First-principles data

| Crystal | Symmetry | Theory | Result |
|---|---|---|---|
| huntite-type dysprosium aluminum borate | - | r²SCAN | modulus of rigidity (G) 91.5 GPa; Young's modulus E 239 GPa; Poisson's ratio 0.31; ρ 4.43 g/cc; B 197 GPa; AU 0.81 |
| Tl₂US₃ | P2₁/m | r2SCAN+rVV10 | average net Bader charge per Tl atom 0.59 e; average net Bader charge per U atom 2.09 e; average net Bader charge per S atom -1.09 e |
| SrLaAgTeSe2 | Cmcm | r2SCAN+rVV10 | average volume of silver atoms by Bader partitioning 21.6 Å^3; average volume of strontium atoms by Bader partitioning 20.7 Å^3; average volume of lanthanum atoms by Bader partitioning 22.1 Å^3; average volume of tellurium atoms by Bader partitioning 40.7 Å^3; average volume of selenium atoms by Bader partitioning 37.0 Å^3 |
| VNi₁₄Ge | P4/mmm | r²SCAN | magnetization M 0.4 μB/atom |
| MnP₄O₁₁ | P2₁/c | r2SCAN+U | magnetization M 0.0 μB/atom |
| MgAu₁₁ | Cmmm | r²SCAN | imaginary part of the interband dielectric function at 3 eV 8.7; imaginary part of the interband dielectric function at 5 eV 4.5 |
| RuIrGaGe | F-43m | r²SCAN | number of 4p electrons per gallium atom in filled states 2.1; mean energy of the filled gallium 4p states measured from the Fermi level -5.48 eV; number of 4s electrons per germanium atom in filled states 1.3; mean energy of the filled germanium 4s states measured from the Fermi level -10.33 eV; number of 4p electrons per germanium atom in filled states 2.5; mean energy of the filled germanium 4p states measured from the Fermi level -5.71 eV |
| MoPd₆Sn | P4/mmm | r²SCAN | Re(ε) at 633 nm -1.5; imaginary part of the dielectric function at 633 nm 38 |
| Cu3ZnFe4O12 | Im-3 | r2SCAN+U | imaginary part of the interband dielectric function at 3 eV 7.4; imaginary part of the interband dielectric function at 5 eV 4.4 |
| C₃H₇MgNO₇ | P2₁2₁2₁ | r2SCAN+rVV10 shifted to the HSE06 gap | long-wavelength limit of the optical refractive index n∞ 1.52; high-frequency dielectric constant 2.30; n at 589 nm 1.53; birefringence Δn at long wavelengths 0.057; optical birefringence at 589 nm 0.059; Abbe number (νd) 62 |
| Au4Bi3Sb | Pm-3m | r2SCAN+rVV10 | imaginary part of the interband dielectric function at 3 eV 6.7; imaginary part of the interband dielectric function at 5 eV 3.4 |
| YbGa₂H₂ | P3̄m1 | r²SCAN | calculated band gap with SOC 0.00 eV |
| Ca₃Ni₂Si₄ | C2/m | r²SCAN | elastic modulus c11 111 GPa; elastic modulus c12 47.3 GPa; elastic modulus c13 45.8 GPa; elastic modulus c22 146 GPa; elastic modulus c23 70.9 GPa; elastic modulus c33 99.4 GPa |
| NaErCl₄ | P2/c | r2SCAN+rVV10 | compression modulus 25 GPa |
| Ca₂MgAg₄Al₃ | P4̄m2 | r²SCAN | ρλ along the worst axis 16.6 ×10⁻¹⁶ Ω m² |
| Fr₃KPo₂ | P4̄m2 | r2SCAN+rVV10 shifted to the HSE06 gap | long-wavelength limit of the optical refractive index n∞ 2.04; high-frequency dielectric constant 4.18; n at 589 nm 2.31; birefringence Δn at long wavelengths 0.003; optical birefringence at 589 nm 0.012; lowest photon energy with direct absorption coefficient α_dir ≥ 1 μm⁻¹ 2.22 eV |
| CaRhPdGa₂ | I4̄m2 | r²SCAN | principal component of the electric field gradient at the palladium site 4.48 ×10²¹ V/m²; palladium electric field gradient (EFG) asymmetry parameter 0.00; Pd quadrupolar coupling constant CQ (absolute value) 71.6 MHz; highest nuclear quadrupole resonance frequency of palladium 21.5 MHz; principal component of the electric field gradient at the gallium site 1.91 ×10²¹ V/m²; gallium electric field gradient (EFG) asymmetry parameter 0.99 |
| Na₈I₃Br₄ | C2/m | r2SCAN+rVV10 | number of 5p electrons per iodine atom in filled states 5.7; mean energy of the filled iodine 5p states measured from the Fermi level -4.82 eV; number of 4p electrons per bromine atom in filled states 5.7; mean energy of the filled bromine 4p states measured from the Fermi level -5.17 eV |
| CrZn₃ | I4/mmm | r²SCAN | intraband plasma frequency 4.61 eV; vF,rms 5.95 ×10⁵ m/s; ρ0 × λ 14.5 ×10⁻¹⁶ Ω m²; minimum plasma frequency 2.73 eV; largest principal plasma frequency 5.31 eV; ρλ product along the best axis 11.3 ×10⁻¹⁶ Ω m² |
| Al₂MoO₆ | P4₂/mnm | r²SCAN | splitting of the top two valence bands 0.37 eV |
| Tl₅Ti₂Cl₁₂ | C2 | r2SCAN+U+rVV10 | shortest Ti–Cl distance 2.29 Å; shortest Tl–Cl distance 3.00 Å |
| Pd₈Al₂Sb | Imm2 | r²SCAN | average net Bader charge per Pd atom -0.55 e; average net Bader charge per Al atom 1.87 e; average net Bader charge per Sb atom 0.66 e |
| RuOF₂ | P2₁ | r²SCAN | shortest Ru–O distance 1.81 Å; shortest Ru–F distance 1.86 Å |
| Mg₂TiTa₂N₆ | C2/m | r²SCAN | compression modulus 184 GPa |
| NbNiCuZn | P4mm | r²SCAN | width of the hyperbolic region 0.00 eV; average interband ε₂ between 800 and 2500 nm 41 |
| RuIr₂Sn₇ | Fmm2 | r²SCAN | ρλ along the worst axis 42.2 ×10⁻¹⁶ Ω m² |
| ordered Zn₂Ga₀.₅Al₀.₅ | F4̄3m | r²SCAN | DOS(EF) 0.33 per eV per atom |
| Ca₃Ga₂As₄ | Pnnm | r²SCAN | volume per atom 24 Å³/atom |
| C15H18Cl2O3 | P-1 | r2SCAN+rVV10 | hull distance 169 meV per atom; E_coh 4.70 eV per atom; ρ 1.46 g/cc |
| SrY₂F₈ | C2 | r2SCAN shifted to the HSE06 gap | lowest photon energy with direct absorption coefficient α_dir ≥ 1 μm⁻¹ 9.06 eV; calculated absorption threshold measured from the band-gap energy 0.13 eV; lowest photon energy with direct absorption coefficient α_dir ≥ 10 μm⁻¹ 10.26 eV; α_direct at λ = 589 nm 0.00 per μm; ideal PCE at 0.5 μm absorber thickness (direct transitions only) 0.0 % |
| La3Cu2In9 | Immm | r²SCAN | average net Bader charge per La atom 1.36 e; average net Bader charge per Cu atom -0.42 e; average net Bader charge per In atom -0.36 e |
| Ra3PbO4 | C2/m | r²SCAN | number of 6s electrons per lead atom in filled states 1.7; occupied Pb 6s band centre relative to the VBM -6.46 eV; number of 6p electrons per lead atom in filled states 1.4; occupied Pb 6p band centre relative to the VBM -2.40 eV; number of 2p electrons per oxygen atom in filled states 5.3; occupied O 2p band centre relative to the VBM -1.67 eV |